Simulation summary

Calculations on Al substituting for Cu at the coincidence interface of Al-terminated θ-CuAl2(001) with Ta-terminated WC-type TaN(0001) (3:15 surface-cell coincidence at 15° rotation, TaN strained by 0.1% and -3.7%, one antisite atom per 1.08 nm²) with RPBE (remark: the same calculation in r2SCAN missed its lab check; an idealized interface, with no sites tried inside the TaN; the fracture surfaces are metastable; may depend strongly on the coverage; the conductor would break within itself first) yield a Rice–Wang ΔW per antisite atom segregated to the CuAl2 fracture surface (negative if embrittling) of -0.45 eV.